Simulation summary

Q: What does r2SCAN molecular dynamics give for the recoil ejection of Si from the surface of clean Si₀.₅Ge₀.₅(100)-p(2×2) surface with buckled dimers (6.391 eV Si recoil perpendicular to and away from the surface, site 0.88 Å below the outermost atom, 3 Si–Ge surface bonds, cell area 1.22 nm², 0 K, one run)?
A: The kinetic energy of the Si along the normal (at 85.05 fs) is 0.61 eV, the kinetic energy of the Si along the normal (at 112.87 fs) is 0.38 eV and the kinetic energy of the Si along the normal (at 148.64 fs) is 0.22 eV.

Q: What does HSE06 on r2SCAN geometries give for an O atom (bonded to 1 Ga and 3 Zn; to 1 In, 1 Ga and 2 Zn without the defect; 2.19 Å from the defect) at an O vacancy holding one H (charge -1; as H on metal; the missing O was bonded to 1 In, 2 Ga and 1 Zn; nearest metals Ga at 1.8 Å, In at 2.5 Å, Ga at 2.5 Å, Zn at 2.7 Å and Zn at 2.9 Å) in amorphous InGaZnO4 of low density (5.53 g/cm³) (remark: such values missed their lab check; a learned potential made the glass; it may ionize in a larger cell; metals trap two of the electrons, and in HSE06 such forms are almost never as stable as charge +1; includes a lasting rearrangement of the glass)?
A: The quadrupole coupling C_Q of ¹⁷O is 3.52 MHz.

Q: What does r2SCAN+rVV10 on rescaled rev-vdW-DF2 geometries give for substitutional Cu on the Ta site 3.7 Å below the N-terminated ε-TaN(10-11) surface (remark: the same calculation in rev-vdW-DF2 missed its lab check on pure metals)?
A: The substitution energy (Cu taken from solid Cu, Ta returned to solid Ta) is 4.63 eV.

Task: estimate the scalar-relativistic r2SCAN result for the K–Tl pair (neutral atoms, isolated) (lowest state found, head-on (180° c.m. scattering), c.m. energies) (remark: not checked against measurements).
Answer: distance of closest approach (at 300 eV) 0.880 Å, distance of closest approach (at 1000 eV) 0.637 Å and distance of closest approach (at 3000 eV) 0.4465 Å

Task: estimate the r2SCAN+rVV10 result for polar orthorhombic Hf₀.₅Zr₀.₅O₂ with C substituting for 6.25% of the cations (cell and ions relaxed to zero stress, single Hf₁₅Zr₁₅C₂O₆₄ SQS cell).
Answer: effective coordination number of C 3.0, mean bond length of C 1.289 Å, effective coordination number of Hf 6.6, mean bond length of Hf 2.129 Å, effective coordination number of Zr 6.6 and mean bond length of Zr 2.138 Å

Task: estimate the HSE06 result for V_O–Al_Ti in anatase (titania) (charge +2, spin 1/2, about C1 symmetry, nucleus: Ti with 6 O at 1.86 to 2.05 Å, 2.05 Å from the atom with the most spin) (remark: the defect's images may have set the spin's place).
Answer: isotropic ⁴⁷Ti hyperfine coupling a 3.49 MHz, axial ⁴⁷Ti hyperfine coupling b (A∥ = a + 2b) -0.22 MHz, quadrupole coupling eQVzz/h of ⁴⁷Ti 18.4 MHz, field-gradient asymmetry η 0.53, net spin on the atom (in its Voronoi cell) -0.026 electrons and net s spin on the atom (in its PAW sphere) -0.001 electrons

Q: What does r2SCAN ΔSCF on r2SCAN+rVV10 geometries give for a Si atom (in a molecule with no bond to the surface; bonded to 3 H and N) of intact adsorbed SiH3(NiPr2) on silanol-terminated SiO₂ (α-cristobalite, (101) face) with 4.9 single ≡Si–OH sites per nm² (surface concentration Γ = 0.61 nm⁻²) (remark: its lab check passed, but had no case like this)?
A: The core-level Si 2p3/2 binding energy (from the vacuum level of the adsorbate-free surface, calibrated to one measured line) is 106.74 eV, the core-level Si 2p3/2 binding-energy shift (relative to the substrate's own line) is -1.90 eV, the initial-state part of the Si 2p3/2 shift (relative to the substrate's own line) is -1.59 eV and the final-state (screening) part of the Si 2p3/2 shift (relative to the substrate's own line) is -0.31 eV.

Q: What does HSE06 on r2SCAN geometries give for an In atom (bonded to 6 O at 2.12 to 2.35 Å) in amorphous In-Ga-Zn oxide (In:Ga:Zn = 3:1:1) (defect-free, quenched sample 1) (remark: such values missed their lab check, which had only other elements; a learned potential made the glass)?
A: The quadrupole coupling C_Q of ¹¹⁵In is -126 MHz.

Q: What does ωB97X-D3(BJ) give for gaseous RuH(dmbd)(OH)(CO)2 (dmbd: 2,3-dimethylbutadiene) (remark: a species has a lower, rearranged form)?
A: The dipole moment is 4.43 D.

Q: What does ωB97M-V//ωB97X-D3(BJ) give for the gas-phase dissociative electron attachment e⁻ + Mo(NtBu)(OH) → Mo(OH) + NtBu⁻ (remark: not checked against measurements)?
A: The thermochemical threshold energy at 0 K is 4.46 eV.

Task: estimate the PBEsol result for Cl on O's site in a stack of amorphous HfO2 between Ru(0001) electrodes (1.9 Å from the electrode's outer plane at interface 1, at a site bonded to 3 Hf + 1 Ru, 10.5×10¹³ per cm²) (remark: one site in one model; includes another atom's leaving its site).
Answer: number of Bader electrons that the electrode gains from the defect 0.40 and Bader charge of the Cl atom -0.58 e

Q: What does RPBE//rev-vdW-DF2 give for the reaction Al(dmap)I2* → AlI2* + dmap* on Al/Ni-terminated NiAl(110) (dmap: 1-dimethylamino-2-propoxide) (remark: the barrier may be far too high, as the path may not begin at the reactant's lowest pose; DFT didn't follow the whole path)?
A: The energy of the transition state relative to the gas-phase reactant is 0.94 eV.

Task: estimate the HSE06+D3(BJ)//r2SCAN+rVV10 result for a single Rh adatom on bare wurtzite ZnO(10-10) (unreacted with the surface) (remark: the same calculation in r2SCAN+rVV10 missed its lab check).
Answer: binding energy against the free atom (positive if bound) 1.99 eV

Q: What does transition-state theory on r2SCAN+rVV10 give for the reaction Si-H + NH3 → Si-NH2 + H2 of one molecule with one Si-H bond in non-crystalline SiCN hydrogenated to 39 at.% H (cell formula Si₃₆N₂₂C₂₈H₅₄) (local environment of one 1.49 Å bond selected for an energetically low transition state: target Si linked to 1 H, 1 N and 2 C, outgoing H to 1 Si) (remark: not checked against measurements; the glass is a bond-switching model; the highest of 2 saddles; no tunnelling or back reaction)?
A: The log10 of the prefactor in s⁻¹ (including the zero-point term, 25 °C) is 12.1, the log10 of the rate constant in s⁻¹ (once the molecule is beside the bond, 400 °C) is -0.4, the log10 of the rate per bond in s⁻¹ (in equilibrium with the gas at 1 bar, 400 °C) is -3.3, the log10 of the prefactor in s⁻¹ (including the zero-point term, 400 °C) is 12.0, the log10 of the rate constant in s⁻¹ (once the molecule is beside the bond, 900 °C) is 4.8 and the log10 of the rate per bond in s⁻¹ (in equilibrium with the gas at 1 bar, 900 °C) is 0.4.

Q: What does HSE06 on r2SCAN+rVV10 geometries give for layered hexagonal (held flat) GaN with Ca on 25% of the cation sites and Si on 25% of the cation sites (stress-free, one quasi-random Ga24Ca12Si12N48 cell) (remark: this method missed its lab check)?
A: The theoretical band gap (counting any defect levels) is 2.00 eV.

Q: What does LAK on r2SCAN geometries give for a Zn atom (neighbours O at 1.96, 1.99, 2.01 and 2.04 Å; nearest metal Zn at 2.80 Å; 2.01 Å from the defect) at an O vacancy (charge +1; the missing O was bonded to 2 In and 2 Zn; nearest metals Zn at 2.0 Å, In at 2.0 Å, In at 2.4 Å, Zn at 2.8 Å and In at 3.4 Å) in In-Ga-Zn oxide (amorphous, 2:1:3 metal atomic ratio) (remark: not checked against measurements; a learned potential made the glass; it may ionize in a larger cell; the isotropic part lacks core polarization; this form is never the stable one in HSE06)?
A: The isotropic ⁶⁷Zn hyperfine coupling is 11.2 MHz, the principal ⁶⁷Zn hyperfine value (smallest in size) is 8.7 MHz, the principal ⁶⁷Zn hyperfine value (middle in size) is 10.8 MHz and the principal ⁶⁷Zn hyperfine value (largest in size) is 14.0 MHz.

Q: What does LAK on r2SCAN geometries give for an In atom (with a share of the trapped electrons; neighbours O at 2.05, 2.20, 2.30 and 2.50 Å; nearest metal In at 2.90 Å; 3.86 Å from the defect) at interstitial H (charge -1; as a hydroxyl; nearest metals In at 2.7 Å, In at 2.9 Å, In at 2.9 Å, In at 3.0 Å and In at 3.2 Å) in amorphous In₂O₃ (a-In₂O₃) (remark: such values missed their lab check, which had only other elements; a learned potential made the glass; the structure isn't a minimum in HSE06; it may ionize in a larger cell; metals trap two of the electrons, and in HSE06 such forms are almost never as stable as charge +1; includes a lasting rearrangement of the glass)?
A: The quadrupole coupling C_Q of ¹¹⁵In is -358 MHz and the field-gradient asymmetry η is 0.32.

Task: estimate the optB88-vdW//rev-vdW-DF2 result for the loss of one H atom from adsorbed C₂H₅ to the Co(0001) surface, leaving C₂H₄* and H* (remark: the same calculation in rev-vdW-DF2 missed its lab check).
Answer: activation barrier from the adsorbed reactant 0.23 eV

Q: What does r2SCAN with semicore states give for an O atom (bonded to 1 In and 2 Ga at 1.84 to 2.10 Å) (the higher in coupling of 2 such) in a-InGaO (In:Ga = 1:5) (quenched sample no. 2, free of defects) (remark: such values missed their lab check; a learned potential made the glass)?
A: The quadrupole coupling C_Q of ¹⁷O is 5.43 MHz.

Q: What does ωB97X-D3(BJ) give for gaseous AsH2Br⁻ (doublet, anion of: bromoarsine)?
A: The Hirshfeld charge on the As atom is -0.20 e, the Hirshfeld charge on each H atom is -0.06 e, the Hirshfeld charge on the Br atom is -0.69 e, the Hirshfeld spin population on the As atom is 0.74, the Hirshfeld spin population on each H atom is 0.02 and the Hirshfeld spin population on the Br atom is 0.22.

Task: estimate the DD-PBE0 on HSE06 geometries result for a Sb_N center in β-silicon nitride (P6₃/m) (charge -1, spin 1/2, on the N site with 3 Si at a mean 1.74 Å, about Cs symmetry, nucleus: Si with 4 N at 1.73 to 1.74 Å, 4.59 Å from the atom with the most spin) (remark: this charge is never the stable one; the isotropic part lacks core polarization).
Answer: isotropic ²⁹Si hyperfine coupling a -56.2 MHz and axial ²⁹Si hyperfine coupling b (A∥ = a + 2b) -3.41 MHz

Task: estimate the PBEsol result for the band of the Si-Cl stretch of Cl bonded to Si (mixed with the motion of the slab's own bonds; one mode per cell) at the reacting site after the step SiMe3Cl → SiMe3* + Cl* on bare Si(100), with buckled dimers (p(2×2)) (1.2 nm² cell) (remark: not checked against measurements; the product may have lower forms; rough, from few k-points).
Answer: infrared intensity (per cell, summed over both in-plane directions) 23 km/mol

Q: What does LDA give for ZnO (wurtzite), Ca content 8.33% of cation sites ((0001) film, -1% epitaxial strain, one Zn₄₄Ca₄O₄₈ SQS supercell) (remark: the same calculation in HSE06 missed its lab check)?
A: The theoretical band gap (counting any defect levels) is 1.05 eV.

Q: What does r2SCAN with semicore states give for an O atom (bonded to 3 In and 1 Zn at 1.96 to 2.47 Å) in In-Ga-Zn oxide (amorphous, 3:1:2 metal atomic ratio) (quenched sample no. 7, free of defects) (remark: such values missed their lab check; a learned potential made the glass)?
A: The quadrupole coupling C_Q of ¹⁷O is 3.42 MHz.

Task: estimate the ωB97X-D3(BJ) result for gaseous i-C3F7I⁺ (doublet, cation of: heptafluoro-2-iodopropane).
Answer: shortest C-F bond length 1.314 Å, longest C-F bond length 1.338 Å, C-C bond length 1.563 Å and C-I bond length 2.200 Å

Q: What does r2SCAN+rVV10 give for a lone germanium adatom on monolayer MoS₂ (remark: functionals disagree on its spin)?
A: The distance to the nearest S atom (at the easiest hop's saddle) is 2.45 Å, the height above the clean surface's outermost atom (at the easiest hop's saddle) is 1.95 Å, the Bader charge (at the easiest hop's saddle) is 0.52 e and the magnitude of its Hirshfeld spin moment (at the easiest hop's saddle) is 0.87 μB.

Q: What does LAK on r2SCAN geometries give for an In atom (bonded to 7 O; 2.61 Å from the defect) at an O vacancy holding two H (charge +2; as one H on metal and a hydroxyl; the missing O was bonded to 1 In and 2 Ga; nearest metals Ga at 1.6 Å, In at 2.1 Å, Ga at 2.7 Å, Ga at 3.0 Å and In at 3.2 Å) in a-InGaO (In:Ga = 1:1) (remark: such values missed their lab check, which had only other elements; a learned potential made the glass)?
A: The quadrupole coupling C_Q of ¹¹⁵In is -204 MHz.

Q: What does r2SCAN give for C substituting for Si at the Σ3 (112)[1-10] symmetric tilt grain boundary in fluorite CoSi2 (solute coverage 0.96 atoms/nm²)?
A: The shortest C-Co distance is 1.88 Å, the shortest C-Si distance is 2.27 Å, the Bader charge of the C solute is -0.96 e and the expansion normal to the boundary, relative to the clean one is -0.05 Å.

Task: estimate the PBEsol result for Mg-Hf co-doped wurtzite Al₀.₇₅Sc₀.₂₅N with 2.08% Mg and 2.08% Hf on the cation sites (no applied stress, one SQS realization with cell contents Al₃₄Sc₁₂HfMgN₄₈, uniformly poled (one domain)) (remark: not checked against measurements).
Answer: elastic constant C11 304 GPa, elastic constant C12 144 GPa, elastic constant C13 128 GPa, elastic constant C33 217 GPa and elastic constant C44 96 GPa

Q: What does ωB97X-D3(BJ) give for gaseous SnMe2I2⁻ (doublet, anion of: diiododimethyltin)?
A: The zero-point energy is 1.975 eV.

Q: What does a collision-limit estimate on PBE0-D3(BJ) give for the gas-phase reaction HfCl2(OiPr)2 → HfCl2(OiPr) + OiPr (remark: not checked against measurements)?
A: The log10 of an upper bound on the high-pressure rate constant in s⁻¹ (200 °C) is -34.9, the log10 of an upper bound on the high-pressure rate constant in s⁻¹ (300 °C) is -25.4 and the log10 of an upper bound on the high-pressure rate constant in s⁻¹ (400 °C) is -18.6.

Q: What does r2SCAN give for Tc on Ga's site in cubic GaP (net spin 0 μB at charge 0 and 1 μB at charge -1) (remark: such energies were too low in their lab check)?
A: The vertical emission energy if radiative (electron capture at charge 0) is 0.24 eV, the vertical photoionization energy (electron release from charge -1) is 0.56 eV, the vertical emission energy if radiative (hole capture at charge -1) is 1.29 eV and the vertical photoionization energy (hole release from charge 0) is 1.61 eV.